O-vacancy center near the dielectric/semiconductor interface of HfO2/SiO2/s-Si0.5Ge0.5(001) (strained to Si), 0.1 Å into the amorphous SiO2 from interface 1, the upper (001) face of Si0.5Ge0.5 against SiO2, at a site bonded to 2 Si | DFT-HSE06 (remark: one site in one model) | net spin magnetic moment in charge state 0: 0.00 μ_B | minimum silicon–silicon separation across the vacancy in the 0 charge state: 2.48 angstrom
wurtzite gallium nitride, B on the Ga site adjacent to a native N interstitial, charge -1, atom: N with 1 B at 1.44 Å, 1 N at 1.47 Å and 1 Ga at 2.00 Å, part of the defect | PBEsol ΔSCF on r2SCAN geometries (remark: such values missed their lab check) | N 1s core-electron binding energy shift (ΔCEBE) relative to the pristine lattice: -0.97 eV
SiCl2N(CH3)2 on tetragonal MoSi2(112) with Si termination | RPBE//rev-vdW-DF2 (remark: the same calculation in rev-vdW-DF2 missed its lab check) | E_f vs. CH4(g), NH3(g), SiH4(g), HCl(g) and H2(g): 0.18 eV
bare Cu(111) surface, (diisopropylamino)silane adsorbed on a full inhibitor layer of butanethiol (bound by BuSH → C4H9S* + ½ H2; 6.1 per nm²), less one molecule per cell,, 1.48 nm² cell | transition-state theory on optB88-vdW//r2SCAN+rVV10 (remark: not checked against measurements; with estimated vibrations) | lg(k_des/s⁻¹), molecular desorption, T = 150 °C: 10.1 | lg(k_des/s⁻¹), molecular desorption, T = 250 °C: 11.6 | lg(k_des/s⁻¹), molecular desorption, T = 350 °C: 12.5
NiPdP (space group P-62m, hexagonal), r2SCAN structure | LAK + Boltzmann transport with a constant mean free path (remark: the same calculation in r2SCAN missed its lab check; a component's sign depends on the scattering that is assumed) | ordinary Hall effect (OHE) coefficient in a weak a-axis magnetic field at 295 K (negative for electrons): 0.770 ×10⁻¹⁰ m³/C | low-field ordinary Hall coefficient RH at 295 K for B ∥ c: 0.199 ×10⁻¹⁰ m³/C | orientationally averaged weak-field ordinary Hall coefficient at 295 K: 0.580 ×10⁻¹⁰ m³/C
bare CoSi2(111), ending in a Si-Co-Si trilayer, O atom (bonded to S, and to Si of the surface; one of 2 alike) of intact adsorbed SO2, coverage 0.91 per nm² | r2SCAN+rVV10 | interatomic distance between bonded O and S atoms: 1.63 angstrom | O–Si bond length to the surface: 1.75 angstrom | vertical distance above the highest heavy atom of the adsorbate-free surface: 1.6 angstrom
a single F adatom on bare NiSi(010), in the setting Pnma, whose b is the shortest axis | transition-state theory on rev-vdW-DF2 with r2SCAN+rVV10's prefactor (remark: the same calculation in r2SCAN+rVV10 missed its lab check on barriers; probably depends on the cell's size; the thin slab distorts; the surface is metastable, as it has a lower form) | jump rate per path in the next-easiest direction after the easiest at 25 °C: 2.5e-21 s⁻¹ | jump rate per path in the next-easiest direction after the easiest at 100 °C: 1.3e-14 s⁻¹ | jump rate per path in the next-easiest direction after the easiest at 250 °C: 6.1e-07 s⁻¹ | jump rate per path in the next-easiest direction after the easiest at 400 °C: 0.011 s⁻¹
H-transfer step from adsorbed CH2NH to the Mo(111) surface, CH2NH* → CHNH* + H* | rev-vdW-DF2 | TS C···H distance (bond cleavage): 1.64 angstrom | magnitude of the imaginary frequency at the transition state in the rigid-slab approximation: 985 cm-1 | net Bader charge of the adsorbate at the transition state: -0.94 e | zero-point energy correction to the forward activation energy: -0.15 eV
bare Ru(0001) surface, bis(tert-butylimido)bis(dimethylamido)molybdenum adsorbed, 1.57 nm² cell | r2SCAN+rVV10 | μ_cell(after adsorption) − μ_cell(before adsorption), positive for the positive end outward: 1.51 e Å | work function change upon adsorption: -1.76 eV | zero-point energy correction to the adsorption energy: 0.00 eV | entropy change on adsorption (harmonic approximation, 250 °C, 1 bar): -306 J/(mol K)
oxidation of the Ge–Si bond in the SiGe cluster model Ge(SiH3)(OH)2-SiH3 by HO2⁻ in water, no further explicit waters, etchant at 1 mol/L, an alternative to the lowest path found, multistep oxidation | r2SCAN-D4/SMD//B3LYP-D4 (remark: this method missed its lab check; with so few waters the separated reactants lie too high, so the etchant seems too reactive; ωB97M-V's barriers for Ge and SiGe are far above those from measured etch rates) | Gibbs free energy barrier at 25 °C (largest rise from the reactants or any preceding minimum): 11.4 kJ mol⁻¹
vacancy-compensated Nd-doped Pca2₁ HfO2, Nd on 6.25% of cation sites and vacancies on 1.56% of O sites, (111) film at -2% biaxial strain, one quasi-random Hf30Nd2O63 cell, single domain, axis 1 the long one and 3 along the polarization as counted from fluorite | DFT (LDA) (remark: not checked against measurements) | elastic stiffness constant C11: 429 GPa | elastic stiffness constant C22: 409 GPa | elastic stiffness constant C33: 398 GPa | elastic stiffness constant C23: 146 GPa | elastic stiffness constant C13: 152 GPa | elastic stiffness constant C12: 185 GPa
Si–O bond cleavage in SiF3-OSi(OH)F2 (a cluster model of SiO2) by HF in aqueous solution, 3 further explicit waters, etchant at 1 mol/L, associative path | ωB97M-V/SMD//B3LYP-D4 (remark: this method missed its lab check) | electronic energy ΔE of the third reaction intermediate (adduct) measured from the separated reactants: -77.4 kJ mol⁻¹ | electronic energy of the fourth transition state relative to the separated reactants (Si-O breaks and H transfer): -55.4 kJ/mol | Eel(product complex) − Eel(separated reactants): -64.5 kJ mol⁻¹
the reaction cyclo[CCH2CH2CHCHCH2CH2CH]* → cyclo[CCH2CHCHCHCH2CH2CH]* + H* on Si-terminated IrSi(011) (axes b < a < c) | rev-vdW-DF2 (remark: this method missed its lab check) | reaction barrier measured from the adsorbed reactant: 0.33 eV
gas-phase dissociative electron attachment e⁻ + n-C5H12 → CH3CH2CHCH2CH3⁻ + H, parent molecule: pentane | r2SCAN-D4//ωB97X-D3(BJ) (remark: not checked against measurements) | 0 K thermochemical limit for the reaction: 4.11 eV
interstitial O solute at the asymmetric 52.2° Σ75 (3 -4 0)/(2 -11 10) boundary in fcc Ir, site ranked 1 of 132 from the most stable by a learned potential, 0.9 solute atoms per nm² | DFT-r2SCAN (remark: not checked against measurements) | energy of segregation from the most favorable bulk Ir site (negative for exothermic segregation): -2.08 eV
α-cristobalite SiO2(101) at a single-silanol coverage of 4.9 groups/nm², etch step (*O)2Si(OH)2 + H2O(g) → (*O)Si(OH)3 + *OH (H2O breaking the Si-O back bond, with a neighbouring group of the surface as the proton's relay; once the site has reacted with 1 H2O), 1.63 nm² cell | r2SCAN+rVV10 (remark: charges from the smooth valence density) | transition-state Bader charge summed over all atoms of the incoming gas: -0.06 e
Ag_Al in γ-TiAl(110) (Al termination, depth 2.7 Å), indices of the four-atom cell | rev-vdW-DF2 (remark: this method missed its lab check on pure metals) | E_f(Ag_Al) with respect to solid Ag and Al: 0.80 eV | segregation energy relative to the equivalent site 5.5 Å below the surface (negative if this site is favored): -0.07 eV
gaseous GeMe2F2, name: difluorodimethylgermane | r2SCAN-D4//ωB97X-D3(BJ) (remark: not checked against measurements; the ion is at best metastable) | anion VDE: 2.10 eV
titanium carbide (TiC) (space group Fm-3m, cubic), vacancy-mediated migration of Ru, on C's site, paired with a vacancy of C | DFT-r2SCAN (remark: not checked against measurements) | solute–vacancy binding energy (positive = attractive): 0.74 eV
gaseous SnCl3(OiPr), name: trichloro(isopropoxo)tin | binary-encounter-Bethe (BEB) theory on Hartree-Fock orbitals with an ωB97M-V threshold (remark: not checked against measurements) | total electron impact ionisation cross-section at 12 eV: 0.143 Å² | total electron impact ionisation cross-section at 15 eV: 1.54 Å² | total electron impact ionisation cross-section at 20 eV: 6.30 Å² | total electron impact ionisation cross-section at 30 eV: 13.3 Å² | total electron impact ionisation cross-section at 50 eV: 19.3 Å² | total electron impact ionisation cross-section at 70 eV: 20.6 Å²
the reaction C2H4* → CH2CH* + H* on N-terminated ε-TaN(10-11) | harmonic transition-state theory on rev-vdW-DF2 (remark: this method missed its lab check on barriers) | log10(k1/s⁻¹), forward step, T = 200 °C: 5.8 | log10(k1/s⁻¹), forward step, T = 300 °C: 7.0 | log10(k1/s⁻¹), forward step, T = 400 °C: 7.9 | common logarithm of the rate constant of the back reaction in s⁻¹ per site, at 300 °C and unit coverages: 2.6 | log10 of the reaction probability per gas-surface collision at 300 °C: 0.0
clean Si(111)-2×2 with adatoms, reaction NH3(g) → NH2* + H* (dissociative adsorption; NH2 goes to the Si adatom and H to the Si rest atom) at an adatom and the nearest rest atom (bare Si and bare Si), 1.54 nm² cell | transition-state theory on HSE06-D3(BJ)//r2SCAN+rVV10 (remark: r2SCAN+rVV10 missed its lab check on barriers; a spin crossing wasn't calculated) | log10 of the pseudo-first-order rate constant (s⁻¹) for reaction of a free site with the gas at 1 Torr and 400 °C: 4.5 | log10 of the pseudo-first-order rate constant (s⁻¹) for reaction of a free site with the gas at 1 Torr and 600 °C: 4.0 | log10 of the pseudo-first-order rate constant (s⁻¹) for reaction of a free site with the gas at 1 Torr and 800 °C: 3.7 | log10 of the pseudo-first-order rate constant (s⁻¹) for reaction of a free site with the gas at 1 Torr and 1000 °C: 3.5
N2H4 on Rh(211) | optB88-vdW//rev-vdW-DF2 (remark: the same calculation in rev-vdW-DF2 missed its lab check on binding energies) | harmonic free energy of adsorption at 10 Pa and 200 °C: -0.49 eV | harmonic free energy of adsorption at 10 Pa and 300 °C: -0.23 eV | harmonic free energy of adsorption at 10 Pa and 400 °C: 0.01 eV
clean Si(001)-2×1 at an in-plane strain of −1.5%, reaction Ga (second layer) + Si (top layer) → Ga (top layer) + Si (second layer) (direct exchange between the top two layers; the two bonded atoms swap places directly, with no adatom or vacancy to help), 2.29 nm² cell | RPBE//r2SCAN+rVV10 (remark: not checked against measurements) | reaction energy: -0.56 eV | reaction energy for forming the product at the most favourable site found: -0.65 eV